Calculated properties

AuAg [P-3m1], (0001) face, 9.5 Å thick layer by LDA (VWN) (remark: doubtful: it includes the strain energy of another functional's geometry) => E_surf 1.03 J m⁻²
Ti3PtC2 [P63/mmc], neutral C vacancy, 48-atom cell, from the pure elements by r²SCAN => defect formation energy 2.31 eV